Computed values

| compound | symmetry | functional | formation enthalpy [eV/atom] |
|---|---|---|---|
| tetragonal Ag2CdGeTe4 | I-42m | r²SCAN | -0.21 |
| RbSi | P3m1 | r2SCAN+D3(BJ) | 0.08 |